DFT results

AuAg2In2 (Aea2), at 4 GPa by DFT (PBE) (remark: doubtful) → density of states within about 0.2 eV of the Fermi level 0.372 states/eV per atom
Ti2TaVSi4 (Pmm2), +1% biaxial strain in the (001) plane by SevenNet-0 (machine-learned potential) (remark: doubtful: it relaxed to a cell whose proportions differ from the given one's by over 8%) → energy relative to the unstrained cell 1.741 meV/atom, mean in-plane stress, positive in tension 1.826 GPa
niobium molybdenum rhenium sulfide NbMo₂ReS₈ (Imm2, No. 44), +1.5% biaxial strain in the (010) plane by PBE+D3(BJ) → energy relative to the unstrained cell 6.272 meV/atom, mean in-plane stress, positive in tension 3.958 GPa
yttrium aluminum selenide YAlSe₃ (R-3c, No. 167) by revTPSS (remark: doubtful: it includes the strain energy of another functional's geometry) → energy of formation -1.27 eV per atom